DFT results

Task: estimate the r²SCAN+rVV10 result for a free-standing (001) slab of polar orthorhombic (Pca21) ZrO2 with 6 cation layers (polar axis c, with 1 HCl taken up on each face per 27 Å² cell, faces named by its polarization as cut) (remark: not checked against measurements; the film left that phase as it relaxed, and what it became depends on the search).
Answer: excess energy per surface area (mean of both faces, relative to the crystal and free HCl at 0 K) 0.440 J/m² and energy relative to the bulk monoclinic (P21/c) phase and free HCl at 0 K 156.8 meV per cation